{"compound": "wurtzite AlN", "system": "Cr incorporated on the Al sublattice (CrAl), charge -2, spin 5/2, about C3v symmetry, nucleus: Al with 4 N at 1.82 to 1.92 Å, 3.0 Å from the atom with the most spin, mean of 3 alike", "method": "DFT-HSE06", "remark": "the isotropic part lacks core polarization", "²⁷Al Fermi contact coupling A_iso [MHz]": 1.72, "²⁷Al dipolar hyperfine coupling b (A_∥ = a_iso + 2b) [MHz]": 0.54}